We ran PBEsol on HSE06 geometries on a defect pair of interstitial F and Ga at the Si position (F_i–Ga_Si) in 4H-SiC in P63mc (4H polytype, charge -1, spin 1/2, on the hexagonal site of Si, about C1 symmetry, nucleus: Si with 4 C at 1.83 to 1.89 Å, 1.83 Å from the atom with the most spin, mean of 2 alike) (remark: this charge is never the stable one; the isotropic part lacks core polarization) and found that its A_iso(²⁹Si) is 20.0 MHz and its silicon-29 dipolar hyperfine coupling constant (A∥ − A_iso)/2 is -0.77 MHz.

When interstitial Ag (Ag_i) in β-Si3N4 (charge -2, spin 1/2, about Cs symmetry, nucleus: Si with 4 N at 1.69 to 1.75 Å, 3.2 Å from the atom with the most spin, mean of 2 alike) is calculated with DD-PBE0 on HSE06 geometries (remark: this charge is never the stable one; the isotropic part lacks core polarization), the A_iso(²⁹Si) is -33.3 MHz and the silicon-29 dipolar hyperfine coupling constant (A∥ − A_iso)/2 is -1.97 MHz.

When a defect pair of interstitial Na and a substitutional Au impurity (Na_i–Au_Si) in Si-I (charge +1, spin 1/2, about Cs symmetry, nucleus: Si with 4 Si at 2.35 to 2.44 Å and 1 Na at 2.79 Å, 4.55 Å from the atom with the most spin, mean of 2 alike) is calculated with HSE06 (remark: the ground state is unsure; the isotropic part lacks core polarization), the A_iso(²⁹Si) is -10.6 MHz and the silicon-29 dipolar hyperfine coupling constant (A∥ − A_iso)/2 is -2.82 MHz.

We ran DD-PBE0 on HSE06 geometries on Mn on Hf's site in HfSiO4 in I41/amd (charge +1, spin 2, about Cs symmetry, nucleus: Si with 4 O at 1.59 to 1.64 Å, 2.64 Å from the atom with the most spin) (remark: the ground state is unsure; the isotropic part lacks core polarization) and found that its A_iso(²⁹Si) is -4.37 MHz and its silicon-29 dipolar hyperfine coupling constant (A∥ − A_iso)/2 is -0.83 MHz.

When Au on Si's site in zinc-blende SiGe in F-43m (an ordered alloy, charge 0, spin 1/2, about Cs symmetry, nucleus: Si with 4 Ge at 2.40 to 2.42 Å, 4.5 Å from the atom with the most spin, mean of 2 alike) is calculated with PBEsol on HSE06 geometries (remark: not the lowest state that a search found; the ground state is unsure; sensitive to the k-mesh; the isotropic part lacks core polarization), the A_iso(²⁹Si) is -8.44 MHz and the silicon-29 dipolar hyperfine coupling constant (A∥ − A_iso)/2 is -1.96 MHz.